Simulation summary

compound	symmetry	system	method	remark	result
BaSnGeO5	C2/c, #15	p-type carriers	HSE06 + spin-orbit coupling	-	thermoelectric power at 300 K and a carrier density of 1e+18 cm⁻³ 703 μV/K; thermoelectric power at 300 K and a carrier density of 1e+19 cm⁻³ 505 μV/K; thermoelectric power at 300 K and a carrier density of 1e+20 cm⁻³ 307 μV/K; thermoelectric power at 300 K and a carrier density of 1e+21 cm⁻³ 113 μV/K
K2AuP	Cmcm, #63	p-type carriers	HSE06 + spin-orbit coupling	-	thermoelectric power at 300 K and a carrier density of 1e+18 cm⁻³ 651 μV/K; thermoelectric power at 300 K and a carrier density of 1e+19 cm⁻³ 454 μV/K; thermoelectric power at 300 K and a carrier density of 1e+20 cm⁻³ 262 μV/K; thermoelectric power at 300 K and a carrier density of 1e+21 cm⁻³ 99 μV/K
cristobalite-like GeSe2	I-42d	electrons	HSE06 + spin-orbit coupling	-	thermoelectric power at 300 K and a carrier density of 1e+18 cm⁻³ -496 μV/K; thermoelectric power at 300 K and a carrier density of 1e+19 cm⁻³ -300 μV/K; thermoelectric power at 300 K and a carrier density of 1e+20 cm⁻³ -126 μV/K; thermoelectric power at 300 K and a carrier density of 1e+21 cm⁻³ -41 μV/K
Hg3BeS4	I-42m, #121	p-type carriers	HSE06 + spin-orbit coupling	-	thermoelectric power at 300 K and a carrier density of 1e+18 cm⁻³ 544 μV/K; thermoelectric power at 300 K and a carrier density of 1e+19 cm⁻³ 348 μV/K; thermoelectric power at 300 K and a carrier density of 1e+20 cm⁻³ 175 μV/K; thermoelectric power at 300 K and a carrier density of 1e+21 cm⁻³ 77 μV/K
Ba3SiO5	P-43m, #215	conduction electrons	HSE06 + spin-orbit coupling	-	thermoelectric power at 300 K and a carrier density of 1e+18 cm⁻³ -383 μV/K; thermoelectric power at 300 K and a carrier density of 1e+19 cm⁻³ -194 μV/K; thermoelectric power at 300 K and a carrier density of 1e+20 cm⁻³ -58 μV/K
Ag2VO2(AsO4)	P-1	holes	r²SCAN + spin-orbit coupling	The undoped crystal's own electrons and holes change the coefficient by 10 μV/K or more up to 10¹⁸ per cm³ at 900 K, and the second set's often at heavier doping and lower temperature too. Those values hang on the gap, and on giving electrons and holes the same relaxation time. r2SCAN usually makes a gap too narrow. HSE06 gives these bands a gap of 2.88 eV; The holes are so heavy that they may hop rather than move in bands, which the calculation assumes	thermoelectric power at 300 K and a carrier density of 1e+18 cm⁻³ 742 μV/K; thermoelectric power at 300 K and a carrier density of 1e+19 cm⁻³ 544 μV/K; thermoelectric power at 300 K and a carrier density of 1e+20 cm⁻³ 346 μV/K; thermoelectric power at 300 K and a carrier density of 1e+21 cm⁻³ 152 μV/K
BaAlSiH	P3m1, #156	p-type carriers	HSE06 + spin-orbit coupling	-	thermoelectric power at 300 K and a carrier density of 1e+18 cm⁻³ 503 μV/K; thermoelectric power at 300 K and a carrier density of 1e+19 cm⁻³ 308 μV/K; thermoelectric power at 300 K and a carrier density of 1e+20 cm⁻³ 140 μV/K; thermoelectric power at 300 K and a carrier density of 1e+21 cm⁻³ 61 μV/K
B20 PtAl	P2_13, #198	conduction electrons	HSE06 + spin-orbit coupling	-	thermoelectric power at 300 K and a carrier density of 1e+18 cm⁻³ 17 μV/K; thermoelectric power at 300 K and a carrier density of 1e+19 cm⁻³ 17 μV/K; thermoelectric power at 300 K and a carrier density of 1e+20 cm⁻³ 15 μV/K; thermoelectric power at 300 K and a carrier density of 1e+21 cm⁻³ 1 μV/K
Sr8PtSi2O14	C2, #5	conduction electrons	HSE06 + spin-orbit coupling	-	thermoelectric power at 300 K and a carrier density of 1e+18 cm⁻³ -685 μV/K; thermoelectric power at 300 K and a carrier density of 1e+19 cm⁻³ -487 μV/K; thermoelectric power at 300 K and a carrier density of 1e+20 cm⁻³ -289 μV/K; thermoelectric power at 300 K and a carrier density of 1e+21 cm⁻³ -92 μV/K
BN	F-43m, #216	conduction electrons	r²SCAN + spin-orbit coupling	-	thermoelectric power at 300 K and a carrier density of 1e+18 cm⁻³ -477 μV/K; thermoelectric power at 300 K and a carrier density of 1e+19 cm⁻³ -282 μV/K; thermoelectric power at 300 K and a carrier density of 1e+20 cm⁻³ -111 μV/K; thermoelectric power at 300 K and a carrier density of 1e+21 cm⁻³ -27 μV/K
ordered Mg0.5Cd0.5Te0.5Se0.5	I2_12_12_1, #24	p-type carriers	HSE06 + spin-orbit coupling	-	thermoelectric power at 300 K and a carrier density of 1e+18 cm⁻³ 437 μV/K; thermoelectric power at 300 K and a carrier density of 1e+19 cm⁻³ 254 μV/K; thermoelectric power at 300 K and a carrier density of 1e+20 cm⁻³ 131 μV/K; thermoelectric power at 300 K and a carrier density of 1e+21 cm⁻³ 61 μV/K
NaGaGe2O6	C2/c, #15	p-type carriers	HSE06 + spin-orbit coupling	-	thermoelectric power at 300 K and a carrier density of 1e+18 cm⁻³ 677 μV/K; thermoelectric power at 300 K and a carrier density of 1e+19 cm⁻³ 479 μV/K; thermoelectric power at 300 K and a carrier density of 1e+20 cm⁻³ 286 μV/K; thermoelectric power at 300 K and a carrier density of 1e+21 cm⁻³ 136 μV/K